DFT results

At the BEEF-vdW level, Ni8PtFe6Mn (space group I4mm) shows a DOS near E_F (about ±0.4 eV) of 0.907 states/eV per atom, a spin polarization near E_F of -29.76 % and a maximum atom-resolved spin moment of 2.911 μB. According to HISS, neutral antisite platinum on the hafnium sublattice (PtHf) (site 1 of 2) in a sheet of PtHf3S8 (36-atom cell) has an electron affinity (EA) of 4.76 eV. According to LDA, CrCsP2S7 (space group C2) has a maximum atom-resolved spin moment of 3.124 μB. According to r²SCAN, Ru6TaHf5 (space group Immm) has a mean atomic volume of 16.6 A^3/atom. According to MACE-MPA-0 (machine-learned potential), an oxygen dopant on an arsenic site (OAs) (site 2 of 3) in In6PAs5 (space group R3) (1 in 20) has a substitution energy of -0.97 eV. At the MACE-MPA-0 (machine-learned potential) level, InAg3Ba (space group I4mm) (remark: doubtful: it relaxed to a cell whose proportions differ from the given one's by over 8%) shows a mean atomic volume of 27.1 A^3/atom. According to PET-OMat-S (machine-learned potential), ScYCSe (space group P63mc) has a mean atomic volume of 18.4 A^3/atom. At the r²SCAN level, a tellurium dopant on a sulfur site (TeS) (next to 2 Hf and 1 Zr) in a sheet of ZrHfS2Se2 (1 in 12) (remark: doubtful) shows an electron affinity (EA) of 5.02 eV.